Computed values

Within r2SCAN meta-GGA, fluorine replacing oxygen (site 6 of 6) in monoclinic ordered In₀.₅Ga₁.₅O₃ [Cm, monoclinic] (1 out of 18) is found to have a substitution energy of 0.58 eV.

Within GGA-PBEsol, a (100)-oriented surface of orthorhombic AlFeF₅ [Immm, orthorhombic] (3.6-Å-thick slab) is found to have a surface energy per unit area of 0.49 J/m^2.